Si substituting for Cu at the coincidence interface of Al-terminated θ-CuAl2(001) with O-terminated α-quartz SiO2(0001), 1 solute per 1.08 nm², 3:5 surface unit cell match, twist angle 15°, SiO$_2$ strain 3.5% and -0.4%
functional: RPBE
remark: the same calculation in r2SCAN missed its lab check; an idealized interface, with no sites tried inside the SiO2; the partner has distorted; the conductor would break within itself first; the fracture surfaces are metastable; the bare oxygen-rich face may have a lower form
change in Griffith work of interfacial separation per solute atom (Rice-Wang, negative if embrittling), solute on the CuAl$_2$ fracture surface: 0.11 eV

wurtzite GaN with Lu on 8.33% of the cation sites, (0001) film at -2% biaxial strain, one quasi-random Ga44Lu4N48 cell, lowest unconstrained path found for polarization reversal in 48 formula units
functional: DFT-LDA
remark: not checked against measurements
transition-state energy for polarization switching, relative to the initial polar state: 117.3 meV per formula unit

hydroxylated m-ZrO$_2$(-111) with 4.5 bridging OH/nm², reaction O-H* + SiMe3(NMe2) → O-SiMe3* + HNMe2 (SiMe3(NMe2) = (dimethylamino)trimethylsilane), surface cell area 1.33 nm²
functional: ωB97M-V//r2SCAN+rVV10
remark: r2SCAN+rVV10 missed its lab check on barriers; includes a rearrangement of the surface
activation energy from the adsorbed state: 0.87 eV

clean surface of InGaZnO$_4$ in the amorphous phase, surface Zn atom (bonded to 3 O, and to F of the adsorbate; 1.6 Å below the adsorbate-free surface's top heavy atom) beside reacted NF3 (split into NO (with O from the slab, on O), F (on In and Zn) and 2 × F (on Ga)), θ = 0.86 nm⁻²
functional: r2SCAN ΔSCF on r2SCAN+rVV10 geometries
remark: its lab check passed, but had no case like this; one small patch, and a learned potential made the glass; other products may be lower
zinc 2p3/2 core-electron binding energy shift (ΔCEBE) from the same level in the substrate: 0.95 eV
initial-state contribution to the substrate-referenced zinc 2p3/2 binding-energy shift: 0.60 eV
ΔBE_final(Zn 2p3/2) vs. substrate peak: 0.35 eV